Mg on Si's site next to interstitial O in 4H-SiC (P63mc) (4H polytype, charge +1, spin 1/2, on the quasi-cubic site of Si, about C1 symmetry, nucleus: Si with 4 C at 1.86 to 1.88 Å, 1.86 Å from the atom with the most spin, the lower in isotropic coupling's size of 2 such) was studied in r2SCAN on HSE06 geometries (remark: the isotropic part lacks core polarization), where its isotropic part of the ²⁹Si hyperfine tensor equals 26.0 MHz and its axial component b of the ²⁹Si hyperfine tensor (A∥ = a + 2b) equals 0.70 MHz.